First-principles data

MgPtF6 [Fm-3m, No. 225] | r²SCAN-L | change in ¹⁹F NMR shielding with volume: 0.06 ppm per % | largest NMR shielding tensor span among fluorine-19 sites: 195 ppm